Calculated properties

GGA-PBEsol predicts that the band of the O-H stretch of weakly hydrogen-bonded OH bonded to two Zn (one mode per cell) at the reacting site before the step O-HfCl3* + H2O → O-HfCl2(OH)* + HCl (earlier: HfCl4 binds at O-H and loses Cl as HCl) on a-InGaZnO4 with 6.9 surface OH sites per nm² (lateral cell size 1.2 nm²) (remark: one small patch, and a learned potential made the glass; other bonds also changed, which the equation doesn't show) has a mean bond distance of the stretching bonds of 0.978 Å.

rev-vdW-DF2 predicts that the band of the Si-Cl stretch of Cl bonded to Si (one mode per cell) at the reacting site after the step SnCl4(g) → SnCl3* + Cl* (at two bonded surface atoms (bare Si and bare Si)) on otherwise hydrogen-terminated Si(110) surface (lateral cell size 1.3 nm²) (remark: the product may have lower forms) has a mean bond distance of the stretching bonds of 2.097 Å.

r²SCAN+rVV10 predicts that the band of the antisymmetric C-H stretch of CH3 bonded to C (2 modes per cell) at the reacting site before the step O-Hf(NEtMe)(OH)2* + H2O → O-Hf(OH)3* + HNEtMe (earlier: Hf(NEtMe)4 binds at O-H and loses NEtMe as HNEtMe, then H2O replaces the grafted group's NEtMe with OH, releasing HNEtMe (twice)) on α-cristobalite SiO2(101) surface with 4.9 single silanol groups per nm² (lateral cell size 1.6 nm²) has a mean bond distance of the stretching bonds of 1.093 Å and an axial component of the bond's Cartesian interatomic force constant of 29.8 eV/Å².

r²SCAN+rVV10 gives the band of the symmetric Mo-C stretch of CH bonded to two C and two Mo (mixed with the Mo-C stretch of CH bonded to two C and Mo; skeletal bend at CH bonded to two C and two Mo; one mode per cell) at the reacting site after the step RuCp2 → Ru(C5H5)* + C5H5* on bare Mo(110) (1.1 nm² cell) (remark: the product may have lower forms) a mean bond distance of the stretching bonds of 2.355 Å, an axial component of the bond's Cartesian interatomic force constant of 2.9 eV/Å² and a relative contribution of the named vibration to the band of 34 %.